Sr3CoO5 [P63mc] was studied in r2SCAN+U, where its mass per unit volume equals 4.45 g/cm³ and its decomposition energy ΔEd (compound minus competing phases) equals 42 meV/atom.
Co3CrNaS5 [R-3m] was studied in r²SCAN, where its net spin moment equals 0.0 Bohr magnetons per atom.
CuNI [Pnnm] was studied in HSE, where its theoretical energy gap equals 2.9 eV.
MnO2Rb [Cmcm] was studied in r2SCAN+rVV10, where its decomposition energy ΔEd (compound minus competing phases) equals 57 meV/atom.